formula; space group; case; theory; result
orthorhombic PVO4; Cmcm, orthorhombic; collinear AFM, moments changing sign from one (001) plane to the next; DFT-r2SCAN; calculated smallest direct gap 1.040 eV
ordered AlP0.5As0.5; P-4m2, tetragonal; +1% axial strain in the [110] direction; DFT-PBEsol; calculated band gap 1.3 eV
Mn2HgCd; Fm-3m; +1.2% uniaxial strain along [111]; DFT-PBE; net moment 0.0 μB/atom
sodium tellurite; Pma2, orthorhombic; -0.75% axial strain in the [100] direction; DFT-PBEsol; calculated smallest direct gap 3.174 eV